Relaxed structures from a DFT study of interstitial O near the interface of Al2O3 on Al0.25Ga0.75N(0001)

They can include metastable forms and reference structures, such as a clean host or a free molecule. Learned potentials proposed many of the starting structures, and made any amorphous part.

A periodic cell (Al71Ga56H4N75O80, charge -1, net moment 1 μB), relaxed in r2SCAN:
286
Lattice="11.4785 0 0 -0.4415 11.47 0 -0.3357 -0.4538 23.5157" pbc="T T T"
N 3.475 0.886 0.007
N 8.701 2.42 0.137
N 2.499 4.002 0.118
N 10.929 4.787 0.123
N 0.796 10.089 0.068
N 0.344 1.678 0.2
N 4.703 6.292 0.196
N 6.91 8.61 0.181
N 6.537 0.182 0.32
N 1.723 7.076 0.285
N 10.031 7.853 0.32
N 3.944 9.334 0.261
N 9.106 10.937 0.339
Ga 7.28 3.762 0.481
Al 5.165 1.476 0.693
Ga 2.172 2.183 0.725
Ga 10.459 2.998 0.766
Ga 4.304 4.469 0.773
Ga 1.195 5.25 0.827
Ga 9.541 6.001 0.792
Ga 6.533 6.76 0.797
Ga 2.559 10.626 0.767
Ga 10.952 11.336 0.819
Al 8.281 0.746 0.9
Al 3.478 7.573 0.852
Ga 0.343 8.349 0.86
Ga 8.653 9.096 0.903
Al 5.661 9.853 0.871
N 6.747 4.229 2.205
N 5.179 1.417 2.649
N 2.179 2.162 2.699
N 10.599 2.915 2.711
N 4.156 4.538 2.727
N 9.565 6.003 2.74
N 6.473 6.909 2.746
N 3.365 7.58 2.736
N 2.549 10.676 2.727
N 8.269 0.659 2.781
N 1.161 5.31 2.774
N 0.374 8.301 2.799
N 8.716 9.074 2.817
N 5.647 9.943 2.755
N 10.956 11.352 2.764
Al 3.468 0.936 3.336
Ga 5.548 3.255 3.281
Ga 7.763 5.522 3.348
Ga 4.729 6.297 3.343
Al 6.509 0.222 3.356
Ga 0.438 1.662 3.372
Ga 2.466 3.988 3.364
Ga 10.876 4.724 3.398
Al 1.658 7.038 3.38
Ga 10.049 7.777 3.382
Ga 6.928 8.627 3.429
Ga 3.867 9.371 3.351
Ga 0.815 10.098 3.408
Ga 9.183 10.835 3.414
Ga 9.017 2.235 3.578
O 7.993 3.667 3.799
N 5.631 3.221 5.25
N 6.54 0.18 5.26
N 3.436 0.886 5.257
N 0.376 1.691 5.334
N 2.533 3.973 5.319
N 4.787 6.324 5.313
N 1.66 7.024 5.282
N 10.049 7.817 5.337
N 3.842 9.383 5.306
N 10.913 4.672 5.365
N 7.796 5.644 5.366
N 6.983 8.592 5.382
N 0.843 10.112 5.355
N 9.205 10.776 5.365
N 8.943 2.275 5.541
Ga 7.5 3.71 5.743
Ga 5.204 1.447 5.9
Ga 4.329 4.51 5.883
Ga 9.591 6.013 5.932
Al 6.515 6.835 5.934
Ga 3.424 7.576 5.917
Ga 0.349 8.316 5.943
Al 8.746 9.046 5.948
Ga 5.626 9.878 5.929
Al 2.565 10.629 5.931
Ga -0.072 -0.101 5.978
Ga 8.307 0.57 6.02
Ga 2.142 2.179 5.961
Al 10.588 2.915 6.035
Ga 1.21 5.246 5.96
N 7.468 3.683 7.816
N 4.284 4.491 7.833
N 6.527 6.816 7.825
N 8.766 9.076 7.848
N 2.58 10.603 7.837
N -0.043 -0.062 7.942
N 5.182 1.441 7.858
N 2.085 2.216 7.943
N 10.556 2.897 7.931
N 1.265 5.22 7.942
N 9.637 6 7.883
N 3.434 7.62 7.877
N 0.355 8.308 7.898
N 5.587 9.871 7.883
N 8.293 0.652 7.962
Al 8.766 2.436 8.433
Ga 5.67 3.239 8.409
Ga 7.843 5.498 8.432
Ga 4.761 6.294 8.418
Ga 6.503 0.181 8.532
Ga 3.423 0.917 8.518
Al 2.592 3.963 8.482
Ga 10.924 4.718 8.532
Ga 1.687 7.046 8.513
Ga 10.068 7.774 8.521
Ga 6.969 8.614 8.454
Al 3.863 9.37 8.481
Ga 0.824 10.084 8.546
Ga 9.217 10.855 8.536
Al 0.365 1.671 8.576
N 8.79 2.46 10.339
N 4.773 6.274 10.341
N 5.619 3.267 10.366
N 2.667 3.973 10.398
N 7.822 5.528 10.406
N 6.949 8.695 10.391
N 3.865 9.407 10.382
N 6.466 0.199 10.494
N 3.384 0.882 10.493
N 0.323 1.667 10.521
N 10.89 4.693 10.504
N 1.703 7.022 10.493
N 10.073 7.751 10.471
N 0.866 10.036 10.517
N 9.233 10.871 10.478
Ga 7.42 3.707 10.905
Ga 1.25 5.193 10.899
Ga 5.138 1.517 11.033
Al 10.468 2.92 11.043
Al 4.399 4.555 10.981
Ga 6.516 6.853 10.953
Ga 3.504 7.589 10.981
Ga 8.758 9.097 11.014
Al 5.606 9.899 11.001
Ga 8.295 0.685 11.063
Ga 2.103 2.223 11.075
Al 2.567 10.594 11.122
Ga -0.044 -0.193 11.202
Ga 9.544 5.998 11.174
Ga 0.35 8.248 11.154
H 8.336 0.708 12.599
O 7.346 3.361 12.749
O 4.752 4.759 12.747
O 1.185 4.983 12.731
O 6.604 7.323 12.728
O 5.352 9.889 12.742
O 3.877 7.467 12.787
O 9.072 8.951 12.838
O 4.741 2.028 12.856
O 10.416 2.965 12.876
O 2.603 10.782 12.922
O 1.881 2.418 12.996
O 9.007 6.097 13.012
O -0.235 10.715 13.004
O 0.243 7.87 13.06
Al 5.701 3.391 13.623
Al 8.16 7.633 13.559
Al 8.769 2.841 13.743
Al 0.523 3.555 13.67
Al 5.328 8.271 13.699
Al 3.993 6.016 13.806
Al 0.843 6.365 13.788
Al 4.183 10.717 13.834
Al 3.327 2.172 13.996
Al 10.579 9.182 13.956
Al 1.148 11.158 14.196
O 8.686 1.276 14.63
O -0.361 5.34 14.594
O 2.412 6.167 14.658
O 5.54 0.395 14.819
O 4.146 3.552 14.848
Al 9.337 5.692 14.798
O 6.968 8.549 14.757
O 5.107 6.758 14.923
O 4.249 9.291 14.869
O 3.09 0.704 15.012
O 9.61 7.593 14.989
O 0.436 0.803 15.057
O 6.681 2.91 15.089
O 9.026 3.941 15.054
O 0.759 9.653 15.13
O 9.476 10.187 15.125
Al 10.166 0.441 15.26
Al 7.039 1.085 15.437
O 0.873 3.352 15.404
O 7.525 5.842 15.527
Al 7.999 9.54 15.847
Al 6.512 7.225 16.017
Al 7.493 4.131 16.187
Al -0.109 4.738 16.328
Al 4.501 0.758 16.361
Al 2.358 6.353 16.424
O 7.258 11.006 16.413
Al 0.554 1.926 16.553
Al 4.35 3.865 16.596
Al 4.031 9.029 16.559
O 2.517 8.101 16.734
O 10.309 1.272 16.784
O 9.75 5.691 16.809
Al 0.994 9.113 16.778
O 0.738 6.148 16.869
Al 9.655 7.475 16.903
O 6.145 1.343 17.038
O 7.989 8.163 16.978
O 3.808 2.271 17.139
O 5.929 4.422 17.242
O 5.312 7.948 17.221
O 3.265 5.118 17.288
O 10.808 8.785 17.293
O 3.95 10.66 17.293
O -0.216 3.405 17.54
O 8.488 3.7 17.663
Al 7.155 0.295 17.935
Al 9.609 2.384 17.947
O 1.504 1.32 17.99
O 1.563 9.803 18.364
Al 9.079 5.254 18.539
O 8.482 1.11 18.649
Al 3.243 2.235 18.823
O 9.727 7.136 18.85
Al 5.057 7.59 18.944
Al 10.265 9.202 18.972
Al 1.514 -0.088 19.097
Al 5.877 4.561 19.077
O 5.89 10.72 19.093
O 2.081 3.607 19.182
Al 2.913 5.223 19.241
O 8.67 10.023 19.197
Al 4.074 10.571 19.216
O -0.641 10.92 19.169
Al 0.262 3.379 19.331
O 4.629 5.931 19.291
O 3.731 8.736 19.256
O 1.677 6.568 19.357
O 3.386 0.512 19.45
O 10.554 2.064 19.476
O 4.764 3.193 19.518
O 10.641 4.861 19.46
O 7.531 5.157 19.542
Al 1.937 8.369 19.533
Al 9.843 0.391 19.558
Al -0.19 6.578 19.691
Al 7.098 9.618 19.727
O 6.476 8.033 19.803
O 0.11 8.431 19.958
O 1.563 -0.351 21.013
O 6.709 2.017 21.18
O 0.524 3.546 21.207
O 3.036 5.031 21.168
O 3.966 10.532 21.191
O 9.287 0.533 21.284
O 5.789 4.697 21.346
O 3.321 2.191 21.358
Al 5.191 2.846 21.383
O 8.928 3.776 21.435
O 2.04 8.588 21.351
Al 3.153 0.374 21.549
Al 7.593 5.096 21.468
O 10.8 6.285 21.454
O 8.023 6.9 21.548
O 7.22 9.701 21.495
O 4.81 7.562 21.592
O 10.013 9.216 21.62
Al 0.461 9.518 21.636
Al 8.327 2.05 21.741
Al 10.575 4.466 21.736
Al 2.21 3.558 21.759
Al 4.462 5.811 21.848
Al 6.613 8.012 21.761
Al 3.661 8.924 21.915
Al 9.623 7.475 22.012
Al 8.735 10.409 22.038
H 0.007 1.193 22.694
H 6.257 -0.299 22.811
H 1.35 6.635 22.78
N 5.157 2.717 23.401
N 7.511 5.102 23.457

A periodic cell (Al71Ga56H4N75O80), relaxed in r2SCAN:
286
Lattice="11.4785 0 0 -0.4415 11.47 0 -0.3357 -0.4538 23.5157" pbc="T T T"
N 7.85 5.497 0.045
N 8.742 2.405 0.121
N 2.506 3.994 0.11
N 10.945 4.801 0.108
N 0.794 10.086 0.055
N 0.358 1.67 0.183
N 4.717 6.285 0.207
N 6.918 8.586 0.196
N 6.542 0.17 0.33
N 1.74 7.08 0.28
N 10.039 7.853 0.319
N 3.95 9.328 0.259
N 9.102 10.932 0.343
Ga 7.287 3.704 0.583
Al 5.154 1.446 0.708
Ga 2.18 2.172 0.71
Ga 10.488 3.005 0.716
Ga 4.302 4.458 0.751
Ga 1.212 5.255 0.802
Ga 9.567 6.007 0.799
Ga 6.548 6.741 0.79
Al 3.494 7.569 0.85
Ga 0.356 8.351 0.843
Ga 2.557 10.615 0.753
Ga 10.952 11.333 0.803
Al 8.281 0.755 0.893
Ga 8.663 9.094 0.901
Al 5.667 9.838 0.864
N 6.942 3.469 2.403
N 5.073 1.289 2.649
N 2.162 2.154 2.694
N 10.616 2.954 2.684
N 4.185 4.516 2.708
N 9.674 6.085 2.748
N 3.409 7.556 2.739
N 2.527 10.633 2.716
N 8.267 0.691 2.795
N 1.202 5.32 2.757
N 6.535 6.794 2.753
N 0.415 8.315 2.786
N 8.725 9.087 2.823
N 5.667 9.904 2.754
N 10.95 11.358 2.754
Al 6.489 0.211 3.33
Al 3.4 0.878 3.336
Ga 5.375 3.111 3.278
Ga 2.471 3.981 3.343
Ga 3.87 9.361 3.343
Ga 0.413 1.669 3.351
Ga 8.928 2.39 3.37
Ga 10.929 4.757 3.376
Ga 4.756 6.26 3.352
Al 1.688 7.045 3.372
Ga 10.112 7.845 3.385
Ga 6.943 8.595 3.414
Ga 0.808 10.101 3.401
Ga 9.175 10.869 3.397
N 7.833 3.85 3.518
Ga 7.949 5.708 3.487
N 6.533 0.213 5.241
N 5.549 3.204 5.231
N 3.396 0.881 5.259
N 0.333 1.708 5.316
N 2.511 3.977 5.301
N 10.9 4.69 5.348
N 4.801 6.322 5.316
N 1.664 7.034 5.276
N 10.063 7.857 5.342
N 3.841 9.394 5.301
O 8.952 2.336 5.433
N 7.848 5.71 5.435
N 6.984 8.605 5.369
N 0.833 10.126 5.35
N 9.19 10.825 5.355
Ga 7.357 3.823 5.626
Ga 5.16 1.436 5.906
Ga 4.287 4.522 5.889
Ga 3.429 7.584 5.916
Al 8.746 9.075 5.944
Ga 5.624 9.89 5.919
Al 2.552 10.628 5.937
Ga -0.073 -0.089 5.976
Ga 8.283 0.577 5.981
Ga 2.113 2.187 5.954
Al 10.581 2.948 5.999
Ga 1.21 5.258 5.957
Ga 9.645 6.062 5.979
Al 6.511 6.87 5.96
Ga 0.363 8.334 5.953
N 7.455 3.696 7.72
N 4.272 4.504 7.828
N 6.519 6.835 7.835
N 8.76 9.101 7.839
N 2.573 10.611 7.836
N -0.05 -0.049 7.932
N 8.292 0.701 7.9
N 5.164 1.45 7.851
N 2.065 2.229 7.931
N 10.521 2.908 7.878
N 1.258 5.23 7.933
N 9.646 6.023 7.904
N 3.432 7.632 7.871
N 0.355 8.322 7.9
N 5.587 9.89 7.869
Al 8.742 2.472 8.422
Ga 5.663 3.251 8.389
Ga 7.839 5.509 8.412
Ga 4.752 6.306 8.425
Ga 6.497 0.202 8.516
Ga 3.404 0.927 8.519
Al 2.582 3.972 8.484
Ga 10.923 4.726 8.533
Ga 1.684 7.057 8.517
Ga 10.068 7.804 8.534
Ga 6.966 8.634 8.46
Al 3.861 9.383 8.48
Ga 9.21 10.882 8.523
Al 0.344 1.686 8.563
Ga 0.819 10.097 8.552
N 8.778 2.483 10.315
N 5.618 3.28 10.343
N 4.767 6.284 10.341
N 2.661 3.982 10.393
N 7.817 5.536 10.384
N 6.945 8.71 10.389
N 3.863 9.42 10.376
N 6.466 0.214 10.473
N 3.374 0.895 10.487
N 0.309 1.684 10.504
N 10.887 4.699 10.494
N 1.698 7.034 10.491
N 10.067 7.77 10.474
N 0.858 10.05 10.515
N 9.22 10.891 10.462
Ga 7.41 3.725 10.909
Ga 1.247 5.204 10.902
Ga 6.512 6.864 10.948
Ga 5.131 1.531 11.022
Al 10.457 2.933 11.044
Al 4.395 4.564 10.978
Ga 3.501 7.602 10.984
Ga 8.751 9.116 11.019
Al 5.602 9.914 11
Ga 8.287 0.706 11.054
Ga 2.091 2.234 11.075
Al 2.562 10.605 11.121
Ga -0.053 -0.179 11.2
Ga 9.538 6.01 11.166
Ga 0.347 8.261 11.161
H 8.336 0.743 12.587
O 7.34 3.368 12.742
O 4.75 4.764 12.742
O 1.177 4.989 12.728
O 6.606 7.333 12.72
O 5.35 9.902 12.738
O 4.737 2.036 12.842
O 3.877 7.478 12.785
O 9.07 8.962 12.837
O 10.405 2.971 12.869
O 2.6 10.786 12.916
O 1.873 2.424 12.991
O 9.006 6.101 13
O -0.241 10.724 12.998
O 0.241 7.874 13.058
Al 5.697 3.393 13.624
Al 8.162 7.638 13.557
Al 8.759 2.84 13.746
Al 0.512 3.565 13.673
Al 5.331 8.281 13.699
Al 3.993 6.025 13.802
Al 0.842 6.37 13.792
Al 4.177 10.724 13.835
Al 3.323 2.173 13.989
Al 10.579 9.188 13.96
Al 1.145 11.161 14.195
O 8.686 1.27 14.623
O -0.362 5.338 14.59
O 2.413 6.167 14.656
O 5.539 0.404 14.815
O 4.149 3.548 14.842
Al 9.336 5.691 14.791
O 6.97 8.551 14.754
O 5.11 6.763 14.917
O 4.252 9.296 14.868
O 3.091 0.702 15.004
O 9.608 7.59 14.983
O 0.436 0.803 15.059
O 6.69 2.909 15.08
O 9.03 3.94 15.052
O 0.755 9.652 15.124
O 9.477 10.187 15.128
Al 10.166 0.441 15.261
Al 7.041 1.082 15.438
O 0.868 3.352 15.404
O 7.527 5.842 15.518
Al 8 9.539 15.848
Al 6.515 7.224 16.013
Al 7.498 4.132 16.182
Al -0.112 4.739 16.33
Al 4.505 0.759 16.36
Al 2.358 6.353 16.424
O 7.257 11.004 16.412
Al 0.553 1.928 16.554
Al 4.348 3.866 16.59
Al 4.035 9.027 16.558
O 2.519 8.101 16.731
O 10.307 1.279 16.781
O 9.749 5.686 16.814
Al 0.994 9.111 16.774
O 0.737 6.15 16.865
Al 9.654 7.468 16.901
O 6.147 1.343 17.038
O 7.99 8.159 16.977
O 3.81 2.272 17.139
O 5.93 4.422 17.23
O 5.315 7.943 17.221
O 3.267 5.119 17.292
O 10.81 8.775 17.293
O 3.954 10.66 17.293
O -0.212 3.409 17.547
O 8.485 3.701 17.666
Al 7.154 0.289 17.935
O 1.505 1.323 17.992
Al 9.605 2.383 17.951
O 1.568 9.802 18.36
O 8.48 1.106 18.649
Al 9.076 5.249 18.551
Al 3.26 2.235 18.825
O 9.725 7.124 18.858
Al 5.065 7.58 18.944
Al 10.267 9.201 18.967
Al 1.513 -0.088 19.092
Al 5.886 4.547 19.058
O 5.893 10.709 19.094
O 2.094 3.599 19.201
Al 2.919 5.223 19.243
O 8.67 10.015 19.199
Al 4.078 10.566 19.214
O -0.641 10.916 19.161
Al 0.269 3.365 19.331
O 4.641 5.919 19.303
O 3.739 8.727 19.259
O 1.68 6.565 19.355
O 3.392 0.514 19.457
O 10.55 2.059 19.479
O 4.781 3.189 19.528
O 10.639 4.849 19.487
Al 1.942 8.367 19.526
Al 9.842 0.383 19.554
O 7.526 5.136 19.562
Al -0.186 6.577 19.69
Al 7.1 9.606 19.73
O 6.488 8.014 19.81
O 0.113 8.432 19.953
O 1.565 -0.353 21.006
O 6.713 2.003 21.204
O 0.529 3.528 21.21
O 3.036 5.035 21.176
O 3.973 10.526 21.189
O 9.288 0.518 21.278
O 2.042 8.584 21.348
O 3.352 2.19 21.38
Al 5.204 2.839 21.408
O 5.791 4.681 21.403
Al 3.16 0.369 21.537
O 8.929 3.772 21.451
Al 7.587 5.054 21.498
O 10.811 6.293 21.454
O 7.221 9.678 21.503
O 8.014 6.851 21.595
O 4.814 7.555 21.601
O 10.007 9.204 21.618
Al 0.461 9.513 21.62
Al 8.337 2.038 21.743
Al 2.219 3.55 21.745
Al 10.582 4.471 21.705
Al 6.615 7.991 21.761
Al 4.465 5.806 21.852
Al 3.664 8.919 21.907
Al 9.621 7.466 22.009
Al 8.733 10.4 22.036
H 0.025 1.178 22.677
H 6.258 -0.304 22.82
H 1.376 6.647 22.774
N 3.137 0.418 23.511
N 5.174 2.704 23.461

A periodic cell (Al71Ga56H4N75O80, charge +2, net moment 2 μB), relaxed in r2SCAN:
286
Lattice="11.4785 0 0 -0.4415 11.47 0 -0.3357 -0.4538 23.5157" pbc="T T T"
N 3.483 0.89 0.016
N 8.715 2.408 0.128
N 5.554 3.177 0.052
N 2.529 4 0.126
N 10.939 4.794 0.103
N 0.8 10.097 0.057
N 0.345 1.691 0.209
N 4.713 6.287 0.2
N 6.921 8.617 0.173
N 6.529 0.176 0.327
Ga 7.334 3.776 0.335
N 1.734 7.078 0.271
N 10.044 7.861 0.306
N 3.944 9.329 0.251
N 9.114 10.933 0.322
Al 5.159 1.457 0.718
Ga 2.179 2.18 0.712
Ga 10.463 3.016 0.727
Ga 6.531 6.793 0.738
Ga 2.561 10.62 0.743
Ga 4.318 4.469 0.763
Ga 1.213 5.254 0.785
Ga 9.577 6.022 0.757
Al 3.484 7.572 0.833
Ga 0.36 8.357 0.829
Al 5.655 9.843 0.847
Ga 10.958 11.337 0.793
Al 8.278 0.718 0.857
Ga 8.668 9.098 0.876
N 7.49 4.213 2.318
N 5.12 1.337 2.681
N 2.153 2.162 2.704
N 10.512 2.955 2.724
N 4.309 4.479 2.743
N 9.661 6.057 2.735
N 6.487 6.883 2.715
N 3.394 7.542 2.729
N 5.637 9.907 2.742
N 2.536 10.641 2.714
N 10.95 11.362 2.749
N 8.254 0.596 2.768
N 1.22 5.295 2.752
N 0.41 8.308 2.779
N 8.726 9.061 2.804
N 7.313 3.261 3.14
Al 6.481 0.168 3.347
Al 3.399 0.881 3.341
Ga 2.512 3.978 3.345
Ga 3.854 9.348 3.341
Ga 0.396 1.673 3.356
Ga 8.914 2.232 3.417
Ga 5.377 3.068 3.448
Ga 10.941 4.753 3.383
Ga 7.898 5.816 3.382
Ga 4.747 6.284 3.358
Al 1.68 7.036 3.369
Ga 10.114 7.834 3.376
Ga 6.932 8.64 3.403
Ga 0.81 10.1 3.396
Ga 9.194 10.82 3.387
N 6.518 0.185 5.25
N 3.388 0.876 5.261
N 0.297 1.704 5.315
N 2.521 3.963 5.299
N 10.899 4.681 5.341
N 7.808 5.541 5.287
N 4.789 6.302 5.314
N 1.654 7.02 5.27
N 10.033 7.823 5.328
N 3.831 9.376 5.296
N 0.816 10.111 5.343
N 9.173 10.822 5.346
O 8.849 2.419 5.379
N 5.581 3.183 5.356
N 6.985 8.56 5.354
Ga 7.324 3.784 5.921
Ga 4.268 4.521 5.936
Ga 9.616 6.022 5.947
Al 6.508 6.814 5.926
Ga 3.415 7.572 5.925
Al 8.736 9.058 5.946
Ga 5.611 9.844 5.932
Al 2.537 10.61 5.941
Ga -0.083 -0.103 5.985
Ga 8.253 0.534 6.006
Ga 5.14 1.382 5.966
Ga 2.093 2.177 5.966
Al 10.558 2.952 5.999
Ga 1.21 5.249 5.965
Ga 0.347 8.313 5.952
N 7.443 3.682 7.835
N 6.532 6.794 7.799
N 8.751 9.087 7.832
N 2.561 10.594 7.834
N -0.061 -0.063 7.93
N 8.282 0.692 7.903
N 5.151 1.423 7.888
N 2.051 2.216 7.932
N 10.492 2.89 7.869
N 4.259 4.49 7.856
N 1.242 5.213 7.929
N 9.613 6.001 7.87
N 3.428 7.613 7.87
N 0.344 8.302 7.892
N 5.582 9.864 7.869
Ga 4.753 6.297 8.437
Ga 6.488 0.172 8.546
Ga 3.379 0.904 8.544
Al 8.747 2.437 8.484
Ga 5.617 3.222 8.457
Al 2.561 3.958 8.505
Ga 10.905 4.716 8.534
Ga 7.838 5.518 8.487
Ga 1.676 7.043 8.525
Ga 10.058 7.784 8.53
Ga 6.962 8.607 8.462
Al 3.849 9.365 8.49
Ga 9.205 10.861 8.536
Al 0.33 1.671 8.572
Ga 0.807 10.078 8.559
N 4.767 6.273 10.344
N 8.774 2.457 10.353
N 5.607 3.262 10.379
N 2.651 3.969 10.402
N 7.81 5.524 10.421
N 6.936 8.686 10.384
N 3.853 9.405 10.378
N 6.46 0.195 10.487
N 3.361 0.881 10.499
N 0.299 1.672 10.505
N 10.875 4.687 10.489
N 1.692 7.021 10.487
N 10.059 7.749 10.464
N 0.846 10.035 10.513
N 9.211 10.873 10.465
Ga 7.405 3.706 10.937
Ga 1.237 5.194 10.909
Al 4.383 4.555 10.998
Ga 6.5 6.852 10.98
Ga 3.492 7.59 10.995
Ga 8.743 9.095 11.024
Al 5.593 9.893 11.011
Ga 8.279 0.675 11.092
Ga 5.119 1.507 11.051
Ga 2.079 2.222 11.093
Al 10.456 2.921 11.065
Al 2.55 10.587 11.132
Ga -0.062 -0.193 11.21
Ga 9.539 6.001 11.193
Ga 0.338 8.248 11.165
H 8.321 0.683 12.622
O 4.758 4.766 12.746
O 1.175 4.991 12.731
O 6.602 7.334 12.738
O 5.337 9.895 12.743
O 7.343 3.355 12.758
O 3.874 7.466 12.79
O 9.069 8.951 12.836
O 4.73 2.029 12.854
O 10.407 2.975 12.881
O 2.59 10.775 12.918
O 1.864 2.422 12.999
O 9.006 6.098 13.012
O -0.247 10.724 13.002
O 0.237 7.871 13.053
Al 5.694 3.39 13.633
Al 8.159 7.637 13.576
Al 0.51 3.573 13.687
Al 5.322 8.281 13.713
Al 8.765 2.844 13.764
Al 3.994 6.017 13.816
Al 0.847 6.375 13.796
Al 4.167 10.728 13.843
Al 3.314 2.173 13.997
Al 10.575 9.183 13.969
Al 1.143 11.154 14.198
O 8.695 1.276 14.634
O -0.352 5.339 14.598
O 2.411 6.167 14.667
O 5.551 0.398 14.816
O 4.14 3.561 14.832
Al 9.345 5.695 14.801
O 6.966 8.558 14.765
O 5.107 6.763 14.929
O 4.24 9.298 14.872
O 3.101 0.689 14.997
O 9.616 7.594 14.986
O 0.441 0.796 15.077
O 6.69 2.914 15.086
O 9.037 3.945 15.065
O 0.752 9.643 15.123
O 9.474 10.186 15.132
Al 10.168 0.438 15.277
Al 7.047 1.087 15.44
O 0.872 3.351 15.415
O 7.537 5.854 15.515
Al 7.995 9.548 15.857
Al 6.515 7.228 16.018
Al 7.503 4.142 16.176
Al 4.517 0.756 16.35
Al -0.104 4.741 16.337
Al 2.358 6.357 16.433
O 7.267 11.019 16.426
Al 0.552 1.929 16.559
Al 4.347 3.875 16.574
Al 4.033 9.033 16.562
O 10.311 1.274 16.804
O 9.756 5.693 16.816
O 2.52 8.104 16.751
Al 0.998 9.118 16.776
O 0.742 6.144 16.891
Al 9.658 7.478 16.9
O 6.145 1.355 17.038
O 7.995 8.167 16.987
O 3.808 2.276 17.105
O 5.928 4.443 17.205
O 5.314 7.952 17.225
O 3.269 5.118 17.302
O 10.815 8.781 17.298
O 3.953 10.667 17.3
O -0.212 3.414 17.558
O 8.482 3.712 17.672
Al 7.154 0.311 17.939
O 1.523 1.343 18.009
Al 9.604 2.395 17.956
O 1.576 9.817 18.366
Al 9.088 5.261 18.541
O 8.473 1.127 18.673
Al 3.216 2.224 18.762
O 9.734 7.116 18.863
Al 5.064 7.592 18.941
Al 5.883 4.565 19.012
Al 10.279 9.213 18.965
Al 1.522 -0.082 19.105
O 5.895 10.73 19.097
O 2.099 3.598 19.216
Al 2.921 5.226 19.236
O 8.684 10.031 19.207
Al 4.083 10.58 19.209
O -0.627 10.927 19.17
Al 0.276 3.361 19.336
O 4.646 5.929 19.313
O 3.744 8.741 19.28
O 1.689 6.569 19.364
Al 9.85 0.389 19.544
O 3.398 0.536 19.476
O 10.55 2.066 19.489
O 4.786 3.197 19.491
O 10.639 4.841 19.518
O 7.517 5.156 19.542
Al 1.947 8.373 19.522
Al -0.173 6.581 19.686
Al 7.104 9.624 19.712
O 6.485 8.034 19.805
O 0.119 8.439 19.952
O 1.578 -0.332 21.022
O 0.541 3.514 21.228
O 3.039 5.038 21.176
O 3.986 10.542 21.202
O 9.306 0.532 21.282
O 6.706 2.02 21.254
Al 5.194 2.862 21.308
O 2.043 8.593 21.348
O 3.409 2.211 21.43
O 8.919 3.779 21.446
O 5.791 4.673 21.404
Al 7.592 5.101 21.429
Al 3.182 0.383 21.534
O 10.828 6.298 21.46
O 7.224 9.705 21.49
O 8.031 6.893 21.554
O 4.824 7.559 21.606
O 10.026 9.217 21.617
Al 0.471 9.526 21.612
Al 8.358 2.036 21.701
Al 2.234 3.555 21.746
Al 10.586 4.474 21.669
Al 6.622 8.018 21.731
Al 4.467 5.813 21.83
Al 3.668 8.925 21.89
Al 9.638 7.48 21.986
Al 8.746 10.402 22.011
H 0.006 1.217 22.701
H 6.22 -0.294 22.814
H 1.365 6.645 22.765
N 7.519 5.122 23.472
